Computed values

At the HSE06 hybrid DFT level, Bi incorporated on the Hf sublattice in monoclinic hafnium(IV) oxide (net spin 0 μB at charge +1 and 1 μB at charge 0) (remark: one charge is never the lowest (negative U); such barriers missed their lab check, and real ones can be far lower) shows a classical capture barrier from the configuration-coordinate curves (electron capture at charge +1) of 1.29 eV and a Marcus capture barrier (electron capture at charge +1) of 1.40 eV.